First-principles data

When CaAgSb (calcium silver antimonide) (space group Pnma, #62) (+0.5% biaxial strain in the (001) plane) is calculated with MVS, the median energy of the optical transitions is 3.328 eV.

When the Ti-Ag-Al compound Ti4AgAl5 (space group P4/mmm, #123) is calculated with DFT (r2SCAN), the volume is 16.1 Å³/atom.

We ran WC on the Cd-In compound Cd3In (space group Pm-3m, #221) and found that its computed band gap is 0.00 eV.

We ran hybrid DFT (HSE06) on Sr3GeO (space group Pnma) (-0.75% biaxial strain in the (001) plane) and found that its computed band gap is 0.84 eV.